Computed values

According to r²SCAN, a Si vacancy with added 3 H near the interface of nitrided SiO2 on 4H-SiC(11-20) (interface 1, 2.2 Å inside the 4H-SiC) (remark: one site in one model; shallow levels aren't counted) has an equilibrium defect charge at E$_F$ − E$_V$ = 0, referenced to the 4H-SiC valence band of 0.00 e and a q at E$_F$ = E$_{CBM}$ (4H-SiC) of -1 e.